DFT results

Crystal  Symmetry  Case  Functional  Result
C4H5BrClN3  P-1  +3% biaxial strain in the (001) plane  HISS  calculated VBM–CBM gap 4.07 eV
InAl3BP5  #160  -  B3LYP  calculated Eg^dir 1.524 eV; median optical excitation energy 6.147 eV